According to DFT (r2SCAN), the point defect V_Zr (q = 0) (next to 8 Rh) in Zr₃RuRh₂ [P4/mmm, no. 123] (24 atoms per supercell, pure elements as reference) (remark: doubtful) has a formation energy of 2.3 eV.
At the r²SCAN+SOC level, the point defect Pd_Ga (q = 0) in SrPdZnGa [R3m, no. 160] (32 atoms per supercell, pure elements as reference) (remark: doubtful: it includes the strain energy of another functional's geometry) shows a formation energy of -0.1 eV.
At the hybrid DFT (HSE06) level, the point defect V_Fr (q = 0) in Fr₂PtH₄ [I4/mmm, no. 139] (28 atoms per supercell, pure elements as reference) (remark: doubtful: it includes the strain energy of another functional's geometry) shows a formation energy of 3.9 eV.
At the SevenNet-0 (machine-learned potential) level, the point defect P_Zn (q = 0) in Pd₅ZnP [P4/mmm, no. 123] (28 atoms per supercell, pure elements as reference) shows a formation energy of 0.6 eV.
According to optB88-vdW, the point defect Pt_Se (q = 0) (site 1 of 4) in SnPt₃Se₈ [P-3m1, no. 164] (36 atoms per supercell, pure elements as reference) (remark: doubtful: it includes the strain energy of another functional's geometry) has a formation energy of 1.0 eV.
At the MS-B86bl level, the point defect V_Sb (q = 0) (site 2 of 2) in In₂PSb [Ima2, no. 46] (32 atoms per supercell, pure elements as reference) (remark: doubtful: it includes the strain energy of another functional's geometry) shows a formation energy of 1.6 eV.
At the r²SCAN+SOC level, the point defect V_Sr (q = 0) in Sr₂MgIr₃Sb₄ [P-4m2, no. 115] (30 atoms per supercell, pure elements as reference) (remark: doubtful: it includes the strain energy of another functional's geometry) shows a formation energy of 3.7 eV.
According to HSE06+D3(BJ), a neutral Te interstitial in Zr3TaSe7Te [Cm] (36-atom cell, from the pure elements) (remark: doubtful: it includes the strain energy of another functional's geometry) has a formation energy of 1.9 eV.
At the HSE06+D3(BJ) level, a neutral O interstitial in Zr2SnPtSe8 [P3m1] (36-atom cell, from the pure elements) (remark: doubtful: it includes the strain energy of another functional's geometry) shows a formation energy of -1.7 eV.
At the SOGGA level, the point defect V_Ni (q = 0) in La₂Ni₂Ga [Cmmm, no. 65] (30 atoms per supercell, pure elements as reference) (remark: doubtful: it includes the strain energy of another functional's geometry) shows a formation energy of 0.7 eV.
According to DFT (r2SCAN), a neutral Ni-on-Ga antisite in TaNi6Ga [P4/mmm] (32-atom cell, from the pure elements) has a formation energy of 1.7 eV.
According to rSCAN, the point defect V_Si (q = 0) (site 1 of 3) in Sn₄Ge₃Si₃ [Cm, no. 8] (30 atoms per supercell, pure elements as reference) (remark: doubtful: it includes the strain energy of another functional's geometry) has a formation energy of 2.4 eV.
At the hybrid DFT (HSE06) level, the point defect Mgᵢ (q = 0) in Mg₇Al [I4/mmm, no. 139] (Al-rich limit, 40-atom supercell) (remark: doubtful: it includes the strain energy of another functional's geometry) shows a formation energy of 1.7 eV.
At the rVV10 level, the point defect V_In (q = 0) (site 2 of 7) in In₇GaTe₂Se₆ [Pm, no. 6] (32 atoms per supercell, pure elements as reference) shows a formation energy of 2.1 eV.
According to DFT (r2SCAN), the point defect Sb_In (q = 0) (site 3 of 3) in In₃AlPSb₃ [Pmm2, no. 25] (32 atoms per supercell, pure elements as reference) has a formation energy of 1.9 eV.
According to r²SCAN+rVV10, a neutral Al-on-Ta antisite in LiTaCoAl [F-43m] (32-atom cell, from the pure elements) has a formation energy of 0.8 eV.